Simulation summary

clean (112̄0) surface of the 4H polytype of SiC, surface C atom (bonded to 3 Si, and to C of the adsorbate; level with the adsorbate-free surface's top heavy atom) beside intact adsorbed aniline, coverage 0.93 per nm² by PBEsol ΔSCF on r²SCAN+rVV10 geometries -> C 1s binding energy (referenced to the vacuum level of the adsorbate-free surface, calibrated to one measured line) 289.05 eV, C 1s binding energy shift relative to the substrate peak 0.95 eV
WSSe bilayer on the AbA BcB-to-AbA CaC sliding path, upper layer S-W-Se and lower layer Se-W-S (bottom to top), under a vertical pressure of 4 GPa, sites lettered from the bottom, anions in capitals by r²SCAN+rVV10 (remark: not checked against measurements) -> maximum shear stress along the interlayer sliding path 1094 MPa, 2D elastic tensor component C11 of one layer 145.4 N/m, 2D elastic tensor component C12 of one layer 30.0 N/m
fluorinated α-Al₂O₃(0001) with 10.2 F/nm², reaction Al* + 3 F* + iPrOH(g) → Al vacancy + AlF2(OiPr)(g) + HF(g) at a top Al atom (originally bonded to 3 F and 3 O), in a rebuilt form of the surface, 1.37 nm² cell by RPBE//r²SCAN+rVV10 (remark: r2SCAN+rVV10 missed its lab check on which materials etch; the surface has many rebuilt forms, and lower ones may exist) -> total reaction energy per atom removed 3.31 eV
O in an interstitial site at the N-terminated wurtzite-AlN(0001̄)/NiAl(110) coincidence interface, one solute atom per 0.93 nm², matched at 8:11 surface cells, rotated by 12.4°, AlN strained by 3.7% and -2.7% by RPBE (remark: not checked against measurements; an idealized interface, with no sites tried inside the AlN) -> ΔE_seg for the preferred segregation site, vs an interstitial site in bulk NiAl (<0 = bound) -2.78 eV